DFT results

| Crystal | Space group | Theory | Result |
|---|---|---|---|
| TeBr₂Cl₂ | I4̄2m | HSE06 | calculated band-gap energy 3.61 eV |
| PbBiO2I | Imma | HSE06 | formation energy from the elements -0.74 eV atom⁻¹ |